Computed values

At the r²SCAN+D4 level, PCl3·H2O (space group P2_1) shows a calculated band gap of 4.4 eV.